Calculated properties

HfO2:Er (Pca2₁, 6.25% cation-site substitution, 1.56% of O sites vacant for charge balance) (clamped to the polar phase's (001) plane at -2% biaxial strain, in its own lowest orientation, one quasi-random Hf30Er2O63 cell) was studied in r2SCAN+rVV10, where its mean Bader charge of Er equals 2.20 e, its mean Bader charge of Hf equals 2.73 e and its mean Bader charge of O equals -1.37 e.